Simulation summary

ordered Na0.5Li0.5HgI3 (Cm) by PBE0-1/3 (remark: doubtful: it includes the strain energy of another functional's geometry) => excess enthalpy over a mechanical mixture of C2/m NaHgI3 and C2/m LiHgI3 2.848 meV/atom